According to r2SCAN, YRhSn₃ (I4mm) has a mean Y Bader volume of 19.2 Å^3, a mean Rh Bader volume of 23.6 Å^3 and a mean Sn Bader volume of 26.3 Å^3.

At the r²SCAN+rVV10 level, InGa₂I₃ (I4/mmm) shows a mean In Bader volume of 30.0 Å^3, a mean Ga Bader volume of 25.4 Å^3 and a mean I Bader volume of 46.3 Å^3.

According to r²SCAN+rVV10, Cs₂TlI₃ (Immm) has a mean Cs Bader volume of 41.4 Å^3, a mean Tl Bader volume of 36.7 Å^3 and a mean I Bader volume of 59.7 Å^3.

According to r2SCAN, LaPd₆Zn (P4/mmm) has a mean La Bader volume of 17.9 Å^3, a mean Pd Bader volume of 17.3 Å^3 and a mean Zn Bader volume of 11.6 Å^3.

At the r2SCAN level, YMgZn₁₀ (Pmmm) shows a mean Y Bader volume of 16.4 Å^3, a mean Mg Bader volume of 7.6 Å^3 and a mean Zn Bader volume of 17.1 Å^3.

At the r2SCAN level, Sr₆Ag₂Al (Fmmm) shows a mean Sr Bader volume of 30.8 Å^3, a mean Ag Bader volume of 52.3 Å^3 and a mean Al Bader volume of 55.0 Å^3.

At the r²SCAN+rVV10 level, Sr₂P₂Se₆ (P2₁/c) shows a mean Sr Bader volume of 19.6 Å^3, a mean P Bader volume of 14.7 Å^3 and a mean Se Bader volume of 33.0 Å^3.

At the r2SCAN level, CuPd₂S₄ (Fd-3m) shows a mean Cu Bader volume of 13.9 Å^3, a mean Pd Bader volume of 14.0 Å^3 and a mean S Bader volume of 20.2 Å^3.

At the r2SCAN level, Mn5PdS8 (F-43m) shows a mean Mn Bader volume of 10.5 Å^3, a mean Pd Bader volume of 20.2 Å^3 and a mean S Bader volume of 22.8 Å^3.

At the r2SCAN level, SrNiPdGe₂ (I-4m2) shows a mean Sr Bader volume of 18.0 Å^3, a mean Ni Bader volume of 15.6 Å^3, a mean Pd Bader volume of 20.3 Å^3 and a mean Ge Bader volume of 20.3 Å^3.

At the r2SCAN level, BaB₅O₇F₃ (Cmc2₁) shows a mean Ba Bader volume of 23.1 Å^3, a mean B Bader volume of 1.3 Å^3, a mean O Bader volume of 15.4 Å^3 and a mean F Bader volume of 16.2 Å^3.

According to r²SCAN+rVV10, Cs₃Rb(TeO₃)₂ (P-3m1) has a mean Cs Bader volume of 36.3 Å^3, a mean Rb Bader volume of 23.8 Å^3, a mean Te Bader volume of 26.7 Å^3 and a mean O Bader volume of 18.6 Å^3.